crystal; symmetry; system; theory; calculated electronic band gap [eV]
NiCu2V; I-4m2; -; LDA; 0.00
La5Ga4Al; P4/mmm; (101) surface, 10.9 Å film; r2SCAN+SOC; 0.00